First-principles data

cubic CoW [Pm-3m, No. 221], keeping the CoFe lattice by HSE06 hybrid DFT => magnetic moment 1.1 μB/atom
orthorhombic Ti<sub>5</sub>Co<sub>6</sub>Ni [Immm, No. 71] by TPSS => DOS near E<sub>F</sub> (about ±0.4 eV) 0.809 states/eV per atom
monoclinic Hf<sub>4</sub>VCrN<sub>4</sub> [Cm, No. 8] by r2SCAN meta-GGA => DOS near E<sub>F</sub> (about ±0.2 eV) 0.393 states/eV per atom
orthorhombic W<sub>2</sub>Ru<sub>5</sub>Pt [Amm2, No. 38] by r2SCAN meta-GGA => Hill-averaged shear modulus G<sub>H</sub> 189.3 GPa, VRH Young's modulus 477.4 GPa, ν<sub>H</sub> 0.261, speed of sound (longitudinal, polycrystalline) 6.118 km/s, transverse elastic wave velocity in the polycrystal 3.481 km/s, Debye temperature (elastic) 475.8 K
D022 niobium trialuminide, +1% isotropic strain within the (110) plane by DFT (PBEsol) => mean atomic volume 16 Å3/atom
alpha-zinc pyrovanadate, external pressure of 1.5 GPa by AK13 => calculated electronic band gap 2.6 eV
orthorhombic Ba<sub>4</sub>Zn<sub>3</sub>Al [Pmm2, No. 25], +2.25% shear deformation between [100] and [001] by r2SCAN meta-GGA => calculated electronic band gap 0.0 eV
ZrTaCSn [P-3m1] by DFT (PBEsol) => DOS near E<sub>F</sub> (about ±0.4 eV) 0.388 states/eV per atom
monoclinic HfTi<sub>2</sub>S<sub>6</sub> [C2/m, No. 12] by vdW-DF-cx (remark: doubtful: it includes the strain energy of another functional's geometry) => formation energy -1.7 eV atom⁻¹
Hf3PtS4Te4 [P2/m], +3% biaxial strain in the (100) plane, other dimensions held by DFT-LDA => DOS near E<sub>F</sub> (about ±0.4 eV) 0.270 states/eV per atom
BaMgAg [P4/nmm] by DFT (PBEsol) => lowest zone-center optical phonon frequency (negative if imaginary) 52.65 1/cm
cubic CaTiIrAl [F-43m, No. 216] by mBJ+SOC (remark: doubtful) => electron effective mass 1.14 m_e